HSE06 run on CsLuTe2 [P63/mmc, No. 194] finished: unit-cell parameter a = 4.474 Å, unit cell dimension c = 17.72 Å, density = 6.085 g/cc, mean nearest-neighbor separation = 3.250 Å
r2SCAN run on Cd6LaSc [P4/mmm, No. 123], +1.6% (001) biaxial strain finished: unit-cell parameter a = 5.104 Å, unit cell dimension c = 7.121 Å, density = 7.684 g/cc, mean nearest-neighbor separation = 3.069 Å, minimum first-shell coordination distance d_min of La = 3.204 Å, longest center-to-vertex distance in the La coordination polyhedron = 3.609 Å